crystal & case & functional & remark & result \\
\hline
O_i at the NiAl(110)/w-AlN(000-1) (N-terminated) commensurate interface & most stable solute position, Γ = 1/0.93 atoms/nm², 8:11 interface supercell, twisted by 12.4°, AlN lattice strained 3.7% and -2.7% & DFT-r2SCAN & an idealized interface, with no sites tried inside the AlN & nearest Al neighbor distance of the O solute 1.79 Å; Bader charge on the O solute atom -1.79 e; O solute Voronoi volume 11.9 Å^3 \\
O at the Σ5 (001) twist grain boundary in fcc Al & most stable site, one solute atom per 0.80 nm² & DFT-r2SCAN & - & nearest Al neighbor distance of the O solute 1.88 Å; O solute Voronoi volume 10.6 Å^3 \\